Simulation summary

Within r2SCAN+rVV10 with HSE06 band edges, the Ag_Cd defect in Ag2CdSiSe4 (I-42m) (Δμ at the growth limit of lowest defect ΔH_f) (remark: further charges may be stable) is found to have a formation energy for E_F in the middle of the band gap of 0.02 eV.
The Hf_i defect in Hf2TeS6 (C2/m) (Δμ at the growth limit of lowest defect ΔH_f) was studied in r2SCAN+rVV10 with HSE06 band edges (remark: further charges may be stable), where its formation energy for E_F in the middle of the band gap equals -0.21 eV.
The V_Bi defect in Bi3GaS6 (Cmc21) (8b site (0.19, 0.4, 0.07), under growth conditions most favorable to the defect) was studied in r2SCAN+rVV10 with HSE06 band edges (remark: further charges may be stable), where its formation energy for E_F in the middle of the band gap equals 0.86 eV.
The N_Se defect in zinc-blende BeSe (Δμ at the growth limit of lowest defect ΔH_f) was studied in r2SCAN with HSE06 band edges, where its formation energy for E_F in the middle of the band gap equals 1.16 eV.
Within r2SCAN+rVV10 with HSE06 band edges, the V_Sb defect in SrLaSbTe (R3m) (Δμ at the growth limit of lowest defect ΔH_f) (remark: further charges may be stable) is found to have a formation energy for E_F in the middle of the band gap of 0.33 eV.
The Mg_Na defect in NaZnPO4 (P21/c) (Δμ at the growth limit of lowest defect ΔH_f) was studied in r2SCAN with HSE06 band edges (remark: further charges may be stable), where its formation energy for E_F in the middle of the band gap equals 0.15 eV.
The V_Te defect in ordered Cd0.875Zn0.125Te (F-43m) (16e site at (0.38, 0.38, 0.38), most favorable growth conditions for the defect) was studied in r2SCAN+rVV10 with HSE06 band edges (remark: further charges may be stable), where its formation energy for E_F in the middle of the band gap equals 1.77 eV.
Within r2SCAN with HSE06 band edges, the Mg_La defect in LaYZn2As2O2 (P4mm) (Δμ at the growth limit of lowest defect ΔH_f) is found to have a formation energy for E_F in the middle of the band gap of 0.54 eV.